First-principles data

[r2SCAN+rVV10] monoclinic ZrO2(-111), hydroxylated (4.5 bridging OH per nm²), tetrakis(dimethylamido)zirconium adsorbed on a full inhibitor layer of aniline (bound by aniline + OH* → C6H6N* + H2O; 2.3 per nm²), less one molecule per cell,, 1.33 nm² supercell: shortest distance from the molecule's Zr to the surface's O = 2.41 Å, shortest distance from the molecule's N to the surface's Zr = 2.36 Å, height of the precursor's Zr above the undisturbed layer's top heavy atom = -1.1 Å, net Bader charge of the adsorbed molecule = 0.10 e